Be2Au (Fd-3m) | HSE06 | enthalpy of formation: -0.14 eV per atom
ScTiSnN (P-3m1) | r²SCAN+SOC | enthalpy of formation: -1.29 eV per atom
Li2Al2Se3Te (C2) | PET-MAD-S 1.6 (machine-learned potential) | enthalpy of formation: -1.16 eV per atom
Li2ZnSiS4 (I-4) | LDA (remark: doubtful: it includes the strain energy of another functional's geometry) | enthalpy of formation: -1.11 eV per atom
changchengite (IrBiS) | vdW-DF3-opt1 | enthalpy of formation: -0.34 eV per atom
monoclinic ordered Ga0.5Al1.5Se0.5Te2.5 (#6) | r²SCAN+rVV10 | enthalpy of formation: -0.50 eV per atom
hexagonal KCaAt3 (#194) | r²SCAN+D3(BJ)-ATM | enthalpy of formation: -1.73 eV per atom
orthorhombic CoPtCu (#44) | HSE06 | enthalpy of formation: -0.30 eV per atom
monoclinic Ge2P3N (#4) | PBEsol | enthalpy of formation: 0.12 eV per atom
trigonal ordered Cd0.75Mg0.25S0.75Se0.25 (#156) | r²SCAN | enthalpy of formation: -1.01 eV per atom
tetragonal Mg4As2O (#139) | PBEsol | enthalpy of formation: -1.20 eV per atom
rhombohedral Sc2MoGa3 (#166) | optB86b-vdW (remark: doubtful: it includes the strain energy of another functional's geometry) | enthalpy of formation: -0.48 eV per atom
güggenite (MgCu2O3) | TM (remark: doubtful: it includes the strain energy of another functional's geometry) | enthalpy of formation: -1.31 eV per atom
orthorhombic LaAgGa2Al (#44) | LDA | enthalpy of formation: -0.54 eV per atom
Ta2SbAsO10 (P-4) | PBEsol | enthalpy of formation: -2.00 eV per atom
tetragonal HfPdNi (#107) | AM05 | enthalpy of formation: -0.60 eV per atom